First-principles data

| crystal | symmetry | functional | remark | OH adsorption energy (RPA) [eV] | adsorption energy ΔE_ads of O at the random-phase approximation (RPA) level [eV] | adsorption energy difference (O minus OH) in the random phase approximation [eV] |
|---|---|---|---|---|---|---|
| Pd3Tl2S2(0001) surface | R-3m | RPA, on RPBE's structures | relaxed again to a volume 10% larger than its try's | 0.80 | 1.96 | 1.16 |